{"formula": "InV3Sb5", "sg": "P6/mmm, No. 191", "xc": "r²SCAN+rVV10", "average volume per atom [Å³ per atom]": 24}
{"formula": "TeSe2", "sg": "R-3m, No. 166", "xc": "r²SCAN+rVV10", "Te 5s orbital occupancy per atom": 2.0, "occupied Te 5s band center relative to the valence band maximum [eV]": -11.48, "Te 5p orbital occupancy per atom": 3.2, "Se 4p orbital occupancy per atom": 4.4, "occupied Se 4p band center relative to the valence band maximum [eV]": -2.56}
{"formula": "C4H10Cl2N6O4Zn", "sg": "P2_1/c, No. 14", "xc": "r²SCAN+rVV10", "conduction-band density-of-states effective mass [mₑ]": 5.7, "conduction-band effective DOS at room temperature [cm⁻³]": 3.5e+20, "energy separation between the two lowest conduction bands [eV]": 0.00, "hole effective mass [mₑ]": 4.0, "hole DOS mass m_dh [mₑ]": 3.7, "hole effective density of states (Nv) at room temperature [cm⁻³]": 1.8e+20}
{"formula": "CuPtCaSi2", "sg": "I-4m2, No. 119", "xc": "r2SCAN meta-GGA", "enthalpy of formation [eV per atom]": -0.7}